With PBEsol, we obtain for Cd substituting for Al at the Σ7 (321)[-111] symmetric tilt grain boundary in fcc Al (one Cd atom per 0.30 nm² of boundary, pulled along its normal at 0 K with the lateral lattice held, 52-site bicrystal 4.9 Å across at its narrowest with boundaries 14 Å apart, strain counted from the clean bicrystal's length, tension positive) (remark: not fully relaxed) a normal stress at 16.5% strain of 5.3 GPa and a normal stress at 24% strain of 5.3 GPa. With r²SCAN, we obtain for Te substituting for Cu at the Σ9 (221)[1-10] symmetric tilt grain boundary in fcc Cu (one Te atom per 0.39 nm² of boundary, pulled along its normal at 0 K with the lateral lattice held, 80-site bicrystal 5.1 Å across at its narrowest with boundaries 12 Å apart, strain counted from the clean bicrystal's length, tension positive) a normal stress at 0% strain of -6.5 GPa, a normal stress at 3% strain of 0.0 GPa, a normal stress at 6% strain of 5.1 GPa and a normal stress at 9% strain of 8.8 GPa. Calculations on the (10-13)[1-210] symmetric tilt grain boundary in hcp Ru (pulled along its normal at 0 K with the lateral lattice held, 44-site bicrystal 2.7 Å across at its narrowest with boundaries 13 Å apart, 450 eV cutoff, strain counted from the clean bicrystal's length, tension positive) with r²SCAN (remark: not fully relaxed) yield a normal stress at 12% strain of 22.5 GPa.